the gas-phase reaction Ir(EtCp)(CO)2 + H2 → IrH(CO)2 + EtCpH was studied in ωB97M(2)//PBE0-D3(BJ) (remark: not checked against measurements; the saddle lies below the separated products; oxidative addition wasn't searched), where its Δ‡H (one step, 298 K, from separated reactants) equals 168.1 kJ/mol.
Within PBE0-D3(BJ), the gas-phase reaction CH3NHCH2CH2N(CH3)CH3 → CH3N(CH3)CH2CH2NCH2 + H2 (remark: the same calculation in ωB97M-V missed its lab check on main-group barriers) is found to have a ΔH‡_298 (single step) of 275.4 kJ/mol and an activation entropy of an individual reaction step at 298 K and 1 bar of -22 J/(mol K).
oxygen atom transfer between Ni(CO)3 and N2O to give NiO(CO)3 and N2 in the gas phase was studied in PBE0-D3(BJ)//ωB97X-D3(BJ) (remark: the same calculation in ωB97M-V missed its lab check on activation energies; a far lower saddle may exist), where its enthalpic barrier at 298 K from infinitely separated reactants along the triplet reaction path equals 199.9 kJ/mol.
the gas-phase reaction Ga(NMe2)3 → GaH(NMe2)2 + MeN=CH2 was studied in CCSD(T)//PBE0-D3(BJ) (remark: not checked against measurements), where its ΔH^‡(298 K), single step equals 190.1 kJ/mol.
the gas-phase reaction InH2(NEt2) → InH2(NHEt) + C2H4 was studied in PBE0-D3(BJ) (remark: not checked against measurements), where its ΔH^‡(298 K), single step equals 259.6 kJ/mol and its one-step entropy change on activation at 298 K and 1 bar equals 3 J/(mol K).
the gas-phase reaction Y(NMe2)3 + NH3 → Y(NH2)(NMe2)2 + HNMe2 was studied in CCSD(T)//PBE0-D3(BJ) (remark: not checked against measurements; the saddle lies below the separated products; the reactants first form a complex; the barrier from the reactants' complex may be much higher), where its Δ‡H (one step, 298 K, from separated reactants) equals -57.9 kJ/mol.
the gas-phase oxidative addition Ir(C2H4)Cp + H2O → IrH(C2H4)Cp(OH) was studied in ωB97M-V//ωB97X-D3(BJ) (remark: this method missed its lab check on activation energies), where its H(TS) − H(separated reactants) at 298 K on the singlet (S = 0) surface equals 6.1 kJ/mol.
Within r²SCAN-D4//PBE0-D3(BJ), the gas-phase reaction NbEt5 + NH3 → NbEt4(NH2) + C2H6 (remark: not checked against measurements; the barrier from the reactants' complex may be much higher) is found to have a Δ‡H (one step, 298 K, from separated reactants) of 42.6 kJ/mol.
Within r²SCAN-D4//PBE0-D3(BJ), the gas-phase reaction AlH2(CH3O) → AlH3 + HCHO (remark: the same calculation in ωB97M-V missed its lab check on main-group barriers; the saddle lies below the separated products) is found to have a ΔH‡_298 (single step) of 176.7 kJ/mol.
Within ωB97M-V//PBE0-D3(BJ), the gas-phase reaction WCl6 + H2O → WCl5(OH) + HCl (remark: not checked against measurements; the barrier from the reactants' complex may be much higher) is found to have a Δ‡H (one step, 298 K, from separated reactants) of 82.0 kJ/mol, a Gibbs free energy of activation at 298 K and 1 bar (one step, relative to separated reactants) of 120 kJ/mol, a Gibbs free energy of activation at 500 K and 1 bar (one step, relative to separated reactants) of 147 kJ/mol and a Gibbs free energy of activation at 700 K and 1 bar (one step, relative to separated reactants) of 173 kJ/mol.
the gas-phase reaction Ir(acac)3 + HF → IrF(acac)2 + Hacac (acac: acetylacetonato) was studied in ωB97M(2)//PBE0-D3(BJ) (remark: not checked against measurements; the saddle lies below the separated products; the barrier from the reactants' complex may be much higher), where its Δ‡H (one step, 298 K, from separated reactants) equals 119.7 kJ/mol.
the gas-phase reaction NbEt5 → NbHEt4 + C2H4 was studied in ωB97M(2)//ωB97M-V (remark: not checked against measurements; the saddle lies below the separated products), where its ΔH^‡(298 K), single step equals 100.1 kJ/mol.
the gas-phase reaction Ir(MeCp)(cod) → IrH(cod) + cyclo[C(CH2)CHCHCHCH] (cod: 1,5-cyclooctadiene) was studied in CCSD(T)//PBE0-D3(BJ) (remark: the same calculation in ωB97M-V missed its lab check on main-group barriers; the saddle lies below the separated products), where its ΔH‡_298 (single step) equals 321.8 kJ/mol.
Within ωB97M(2)//PBE0-D3(BJ), the gas-phase reaction InEtCl2 → InHCl2 + C2H4 (remark: not checked against measurements) is found to have a ΔH^‡(298 K), single step of 206.5 kJ/mol.
the gas-phase reaction Ni(Me-amd)2 → Ni(CH3NC(CH3)NCH2) + HMe-amd (HMe-amd: N,N'-dimethylacetamidine, Me-amd: N,N'-dimethylacetamidinate) was studied in RPBE//PBE0-D3(BJ) (remark: the same calculation in ωB97M-V missed its lab check on main-group barriers; the saddle lies below the separated products; a bond opens before this saddle, over an unknown barrier), where its ΔH‡_298 (single step) equals 188.5 kJ/mol.
the gas-phase reaction TiH(OtBu)3 → Ti(OtBu)2 + tBuOH was studied in CCSD(T)//PBE0-D3(BJ) (remark: not checked against measurements; the saddle lies below the separated products; the products need a change of spin), where its ΔH^‡(298 K), single step equals 236.3 kJ/mol.
the gas-phase reaction SiMe3Cl + HF → SiMe3F + HCl was studied in r²SCAN-D4//PBE0-D3(BJ) (remark: not checked against measurements; the barrier from the reactants' complex may be much higher), where its Δ‡H (one step, 298 K, from separated reactants) equals 96.0 kJ/mol.
the gas-phase reaction GeMe3(NHiPr) → GeHMe3 + HN=CMe2 was studied in CCSD(T)//PBE0-D3(BJ) (remark: not checked against measurements), where its ΔH^‡(298 K), single step equals 297.6 kJ/mol.
Within PBE0-D3(BJ), the gas-phase reaction Be(NEt2)2 → Be(NHEt)(NEt2) + C2H4 (remark: not checked against measurements) is found to have a ΔH^‡(298 K), single step of 281.5 kJ/mol and a one-step entropy change on activation at 298 K and 1 bar of 2 J/(mol K).
Within PBE0-D3(BJ)//ωB97X-D3(BJ), the reaction Co(CH2CHCH2)(CO)3(g) + SiH2Cl2(g) → Co(SiHCl2)(CO)3(g) + CH3CHCH2(g) (remark: not checked against measurements; part of the path wasn't followed, so the barrier may be higher) is found to have a H(TS) − H(separated reactants) at 298 K on the singlet (S = 0) surface of 69.0 kJ/mol.
the gas-phase reaction Te(SiMe3)2 + H2O → Te(SiMe3)(OH) + SiHMe3 was studied in CCSD(T)//PBE0-D3(BJ) (remark: not checked against measurements; the barrier from the reactants' complex may be much higher), where its Δ‡H (one step, 298 K, from separated reactants) equals 313.2 kJ/mol.
Within ωB97M(2)//PBE0-D3(BJ), the gas-phase reaction BH2N(C(CH3)(NCH3))(CH3) → CH3NC(CH3)NCH2 + BH3 (remark: the same calculation in ωB97M-V missed its lab check on main-group barriers; the saddle lies below the separated products) is found to have a ΔH‡_298 (single step) of 142.6 kJ/mol.
the gas-phase reaction Al(CH3CH(CH3)O)(CH3)2 + cyclo[OSiH2OSiH2OSiH2] → Al(OSiH2OSiH2OSiH2CH3)(CH3CH(CH3)O)(CH3) (second reactant: a molecular model of a siloxane ring of three Si; surface modeled: silica) was studied in ωB97M-V//ωB97X-D3(BJ) (remark: not checked against measurements), where its H(TS) − H(separated reactants) at 298 K on the singlet (S = 0) surface equals 26.6 kJ/mol.
Within PW6B95-D3(BJ)//ωB97X-D3(BJ), the gas-phase reaction CoCp(CO) + Si(NH2)4 → CoH(NHSi(NH2)3)Cp(CO) (second reactant: a molecular model of an amino group; surface modeled: silicon nitride) (remark: not checked against measurements) is found to have an enthalpic barrier at 298 K from infinitely separated reactants along the triplet reaction path of 132.8 kJ/mol.
the gas-phase reaction InH2Ph → InH + C6H6 was studied in ωB97M(2)//PBE0-D3(BJ) (remark: not checked against measurements), where its ΔH^‡(298 K), single step equals 238.3 kJ/mol.
Within ωB97M-V//ωB97X-D3(BJ), the gas-phase ligand-exchange reaction TaBr5 + SiH2Cl2 → TaHBr4 + SiHBrCl2 (remark: not checked against measurements) is found to have a H(TS) − H(separated reactants) at 298 K on the singlet (S = 0) surface of 63.9 kJ/mol.
the gas-phase reaction Hf(MeCp)2(CH3)2 + B(OH)(OSiH3)2 → Hf(OB(OSiH3)2)(MeCp)(CH3)2 + MeCpH (second reactant: a molecular model of boron's hydroxyl; surface modeled: silica; MeCpH: 1-methylcyclopentadiene) was studied in PW6B95-D3(BJ)//ωB97X-D3(BJ) (remark: not checked against measurements; part of the path wasn't followed, so the barrier may be higher), where its H(TS) − H(separated reactants) at 298 K on the singlet (S = 0) surface equals 85.7 kJ/mol.
Within CCSD(T)//PBE0-D3(BJ), the gas-phase reaction TaO(NMe2)3 → Ta(O)H(NMe2)2 + MeN=CH2 (remark: not checked against measurements) is found to have a ΔH^‡(298 K), single step of 193.5 kJ/mol.
the gas-phase reaction SbH2(tBu) → SbH + isobutane was studied in CCSD(T)//PBE0-D3(BJ) (remark: not checked against measurements; the products need a change of spin), where its ΔH^‡(298 K), single step equals 175.4 kJ/mol.
the gas-phase reaction Hf(CH3O)3Cp + cyclo[NHSiH2NHSiH2] → Hf(cyclo[NSiH2NHSiH2])(CH3O)2Cp + CH3OH (second reactant: a molecular model of a silazane ring of two Si; surface modeled: silicon nitride) was studied in ωB97M-V//ωB97X-D3(BJ) (remark: not checked against measurements; the saddle lies below the separated products; a structure keeps a stray imaginary mode), where its H(TS) − H(separated reactants) at 298 K on the singlet (S = 0) surface equals 33.3 kJ/mol.
the gas-phase reaction Mo(N(CH3)2)4 + SiH3OH → Mo(N(CH3)2)3(OSiH3) + HN(CH3)2 (second reactant: a molecular model of a lone silanol, in its smallest model; surface modeled: silica) was studied in PW6B95-D3(BJ)//ωB97X-D3(BJ) (remark: not checked against measurements), where its H(TS) − H(separated reactants) at 298 K on the singlet (S = 0) surface equals -14.7 kJ/mol.
Within r²SCAN-D4//ωB97X-D3(BJ), the gas-phase reaction Hf(CH3O)3Cp + SiH3OH → Hf(OSiH3)(CH3O)2Cp + CH3OH (second reactant: a molecular model of a lone silanol, in its smallest model; surface modeled: silica) (remark: not checked against measurements; the saddle lies below the separated products) is found to have a H(TS) − H(separated reactants) at 298 K on the singlet (S = 0) surface of -34.0 kJ/mol.